Simulation summary

Pb<sub>3</sub>SnNb<sub>2</sub> [Fdd2] by optB88-vdW (remark: doubtful: it includes the strain energy of another functional's geometry) → energy of mixing from NbSn2 and NbPb2 in the Fddd structure 7.357 meV/atom